We ran HSE06 on Au at the In position (AuIn) in zinc-blende InP (F-43m) (charge +1, spin 3/2, about Td symmetry, nucleus: P with 4 In at 2.56 to 2.57 Å, 6.42 Å from the atom with the most spin, mean of 12 alike) (remark: the ground state is unsure; the isotropic part lacks core polarization) and found that its A_iso(³¹P) is 6.93 MHz and its axial hyperfine parameter b of phosphorus-31 (with A∥ = a + 2b) is 4.75 MHz.